formula & case & method & remark & forward activation energy [eV] & reverse energy barrier [eV] & reaction energy [eV] \\
\hline
O3≡Ge• dangling bond near the GeO2/Ge(001) interface & 3.7 Å into the amorphous GeO2 from interface 2, total charge 0, reaction: Ge-Cl + H2O → Ge-OH + HCl & HSE & one path at one site in one model; not checked against measurements & 0.66 & 1.08 & -0.42 \\